Calculated properties

With r2SCAN ΔSCF on r2SCAN+rVV10 geometries, we obtain for an O atom (in H3O4Ru; bonded to H and Ru, and to Si of the surface; O-Ru 2.14 Å, O-surface Si 1.76 Å; one of 2 alike) of reacted RuO4 (split into ORu (on C and Si) and 3 × OH (with H from the slab, on Si)) on 4H-SiC(0001), with one H on each top Si atom (coverage 1.02 per nm²) (remark: not checked against measurements; other products may be lower) a core-level O 1s binding-energy shift (relative to O bonded to Ru in gaseous RuO4) of -2.34 eV, an initial-state part of the O 1s shift (relative to O bonded to Ru in gaseous RuO4) of -1.58 eV and a final-state (screening) part of the O 1s shift (relative to O bonded to Ru in gaseous RuO4) of -0.76 eV.